First-principles data

At the r2SCAN+rVV10 level, HfZnP (P4/nmm) shows an average volume per atom of 17.5 Å^3/atom.

At the r²SCAN level, Hf4CrNi3As4 (Pm, no. 6) shows a computed bandgap of 0.00 eV.

According to r²SCAN, Ca2LaGaS5 (Cmc21) has an average volume per atom of 22.6 Å^3/atom.

According to r2SCAN+U, Li5NiO4 (Pmmn, no. 59) has a ρ of 2.77 g cm⁻³.

At the r²SCAN level, CrRu (Pmma, no. 51) shows a maximum local magnetic moment of 2.38 μ_B, a volume magnetization μ_0M of 0.00 T, a magnitude of the spin polarisation P at the Fermi energy of 0.00 % and an energy gain of the FM state over the most stable alternative spin configuration of -28 meV per magnetic atom.

At the spin-polarised G0W0@r2SCAN level, CrRuP (Pnma, no. 62) (start: r²SCAN) shows a r²SCAN-based G₀W₀ offset of the lowest unoccupied d level above the conduction band edge of 0.00 eV.

At the the relaxation of a second structure type (r2SCAN) level, half-Heusler ScPdBi shows a DFT bandgap change ΔE_g on going to the ZrBeSi-type phase of -0.25 eV and a ΔV/V_0 (original phase → ZrBeSi-type) of -7.5 %.

According to r²SCAN, BaScCo3 (R3m, no. 160) has a maximum local magnetic moment of 1.60 μ_B, a volume magnetization μ_0M of 0.34 T, a magnitude of the spin polarisation P at the Fermi energy of 61 % and an energy gain of the FM state over the most stable alternative spin configuration of 23 meV per magnetic atom.